Simulation summary

Q: What does HSE06 give for wurtzite ZnS with Ca on 33.3% of the cation sites (stress-free, one quasi-random Zn32Ca16S48 cell, single domain) (remark: not checked against measurements; uncertain, as one strain is very soft)?
A: The piezoelectric strain coefficient d33 is 37.3 pm/V, the piezoelectric strain coefficient d31 is -14.0 pm/V and the piezoelectric strain coefficient d15 is -10.2 pm/V.

Q: What does LDA give for Pca2₁ Hf₀.₅Zr₀.₅O₂ with Sr on 6.25% and W on 6.25% of the cation sites (stress-free, one quasi-random Hf14Zr14Sr2W2O64 cell, single domain, axis 1 the long one and 3 along the polarization as counted from fluorite) (remark: not checked against measurements)?
A: The piezoelectric strain coefficient d33 is -3.7 pm/V, the piezoelectric strain coefficient d31 is -1.9 pm/V, the piezoelectric strain coefficient d32 is -1.9 pm/V, the piezoelectric strain coefficient d15 is -1.8 pm/V, the piezoelectric strain coefficient d24 is 9.7 pm/V and the effective thin-film piezoelectric constant d33,f, clamped in plane, along c is -5.09 pm/V.

Q: What does PBEsol give for polar orthorhombic (Pca21) Hf0.5Zr0.5O2 with Y on 3.12% of the cation sites and F on 1.56% of the anion sites (stress-free, one quasi-random Zr16Hf15YO63F cell, single domain, axis 1 the long one and 3 along the polarization as counted from fluorite) (remark: not checked against measurements)?
A: The piezoelectric strain coefficient d33 is -2.2 pm/V, the piezoelectric strain coefficient d31 is -2.4 pm/V, the piezoelectric strain coefficient d32 is -2.4 pm/V, the piezoelectric strain coefficient d15 is -2.8 pm/V, the piezoelectric strain coefficient d24 is 8.4 pm/V and the effective thin-film piezoelectric constant d33,f, clamped in plane, along c is -3.79 pm/V.

Task: estimate the PBEsol result for Si-doped polar orthorhombic Hf₀.₂₅Zr₀.₇₅O₂ (Pca2₁) with Si on 3.12% of cation sites (stress-free, one quasi-random Zr24Hf7SiO64 cell, single domain, axis 1 the long one and 3 along the polarization as counted from fluorite) (remark: not checked against measurements).
Answer: piezoelectric strain coefficient d33 -2.4 pm/V, piezoelectric strain coefficient d31 -3.9 pm/V, piezoelectric strain coefficient d32 -2.5 pm/V, piezoelectric strain coefficient d15 -5.1 pm/V, piezoelectric strain coefficient d24 13.2 pm/V and effective thin-film piezoelectric constant d33,f, clamped in plane, along c -4.37 pm/V

Q: What does r²SCAN give for Pca2₁ HfO₂ with Sr on 6.25% and Nb on 12.5% of the cation sites (stress-free, one quasi-random Hf26Nb4Sr2O64 cell, single domain, axis 1 the long one and 3 along the polarization as counted from fluorite) (remark: not checked against measurements)?
A: The piezoelectric strain coefficient d33 is -0.5 pm/V, the piezoelectric strain coefficient d31 is -8.4 pm/V, the piezoelectric strain coefficient d32 is -2.6 pm/V, the piezoelectric strain coefficient d15 is -4.0 pm/V, the piezoelectric strain coefficient d24 is 10.0 pm/V and the effective thin-film piezoelectric constant d33,f, clamped in plane, along c is -3.24 pm/V.

Task: estimate the LDA result for polar orthorhombic (Pca21) HfO2 with Ba on 6.25% of the cation sites and W on 6.25% of the cation sites (stress-free, one quasi-random Hf28Ba2W2O64 cell, single domain, axis 1 the long one and 3 along the polarization as counted from fluorite) (remark: not checked against measurements; uncertain, as one strain is very soft).
Answer: piezoelectric strain coefficient d33 -3.8 pm/V, piezoelectric strain coefficient d31 -3.8 pm/V, piezoelectric strain coefficient d32 -0.3 pm/V, piezoelectric strain coefficient d15 -2.1 pm/V and piezoelectric strain coefficient d24 9.5 pm/V

Task: estimate the r²SCAN+rVV10 result for polar orthorhombic (Pca21) ZrO₂ with Pr on 12.5% of the cation sites and compensating vacancies on 3.12% of the O sites (stress-free, one quasi-random Zr28Pr4O62 cell, single domain, axis 1 the long one and 3 along the polarization as counted from fluorite) (remark: not checked against measurements; the polar phase is strongly distorted).
Answer: piezoelectric strain coefficient d33 0.0 pm/V, piezoelectric strain coefficient d31 0.8 pm/V, piezoelectric strain coefficient d32 -1.8 pm/V, piezoelectric strain coefficient d15 3.8 pm/V, piezoelectric strain coefficient d24 12.1 pm/V and effective thin-film piezoelectric constant d33,f, clamped in plane, along c -0.49 pm/V

Task: estimate the HSE06 result for Al₀.₆₇Sc₀.₃₃N:As (wurtzite, 8.33% of anion sites substituted) (stress-free, one quasi-random Al32Sc16N44As4 cell, single domain) (remark: the same calculation in r2SCAN+rVV10 missed its lab check).
Answer: piezoelectric strain coefficient d33 10.1 pm/V, piezoelectric strain coefficient d31 -3.9 pm/V, piezoelectric strain coefficient d15 -2.7 pm/V and effective thin-film piezoelectric constant d33,f, clamped in plane, along c 6.67 pm/V